{"compound": "a free-standing (101) film of 6 cation layers cut from polar orthorhombic (Pca21) ZrO2", "system": "polar axis c, with 1 × (F⁻ added on the positive face and O replaced by F on the negative face) per 37 Å² cell", "method": "one-shot HSE06 on r²SCAN+rVV10 orbitals and geometries", "remark": "not checked against measurements", "surface energy γ (mean of both faces, relative to the crystal and free HF and H2O at 0 K) [J/m2]": 0.93, "relative energy ΔE with the bulk m-phase (P21/c) and isolated HF and H₂O at 0 K as reference states [meV per cation]": 419.7, "bulk energy of the parent phase with respect to monoclinic P21/c bulk [meV per cation]": 62.4, "energy change ΔE on adding charges to the faces of the bare film by uptake of HF and loss of H₂O (per pair, negative when favoured) [eV]": -3.541, "ionisation energy change ΔIE from the bare film (bulk band-edge reference, two-face average) [eV]": 0.76}
{"compound": "2-cation-layer unsupported (010) slab of polar Pmn2_1 HfO₂", "system": "indexed with a = 3.4 Å, b = 5.1 Å, c = 3.8 Å, no adsorbates", "method": "r²SCAN on r²SCAN+rVV10 geometries", "remark": "not checked against measurements", "surface energy γ (mean of both faces) [J/m2]": 0.91, "excess energy over the monoclinic bulk crystal (space group P21/c) [meV per cation]": 854.2, "bulk energy of the parent phase with respect to monoclinic P21/c bulk [meV per cation]": 125.0, "absolute electrostatic potential energy difference between the vacuum regions on either side of the slab [eV]": 0.00}
{"compound": "a free-standing (11-20) film of 6 cation layers cut from α (corundum, R-3c) Al2O3", "system": "indexed on a 4.8 × 4.8 × 13.0 Å cell, with 2 HCl taken up on each face per 36 Å² cell", "method": "PBEsol on r²SCAN+rVV10 geometries", "remark": "not checked against measurements", "surface energy γ (mean of both faces, relative to the crystal and free HCl at 0 K) [J/m2]": 0.56, "energy with respect to the bulk α phase (corundum, R-3c) and gas-phase HCl at 0 K [meV per cation]": 104.2, "integral adsorption energy per HCl, starting from the uncovered film (negative for exothermic uptake) [eV]": -1.766}
{"compound": "Cu(331)", "space_group": "Fm-3m, #225", "system": "miscut from (111), without reconstruction", "method": "LDA on rescaled PBEsol geometries", "remark": "not checked against measurements", "surface energy γ [J/m2]": 2.04, "observed": "Cu (Fm-3m): mean surface energy = 1.65 J/m² (solid-vapor)"}